First-principles data

crystal; symmetry; theory; result
trigonal Cd3MgS3Se; P3m1, No. 156; HSE06 hybrid DFT; "a-axis lattice constant 4.177 Å; unit-cell parameter c 13.59 Å; density 4.342 g/cm3; mean distance to the closest neighbouring atom 2.543 Å; shortest bond length from Mg to its first coordination sphere 2.504 Å; maximum first-shell bond length around magnesium 2.587 Å"
rhombohedral YNaSSe; R3m, No. 160; r2SCAN meta-GGA; "mean κ_lat (T = 300 K) 3.747 W m⁻¹ K⁻¹; in-plane (⊥ c) lattice thermal conductivity at 300 K 4.902 W m⁻¹ K⁻¹; κL along the c axis at 300 K 1.438 W m⁻¹ K⁻¹; average lattice thermal conductivity of the isotopically pure crystal at 300 K 3.797 W m⁻¹ K⁻¹"
orthorhombic Li2Cs3Br5; Imm2, No. 44; r2SCANh+SOC; calculated min. direct gap 5.597 eV
orthorhombic Ca2CO4; Pnma, No. 62; GW (G0W0@r2SCAN); calculated Eg 6.1 eV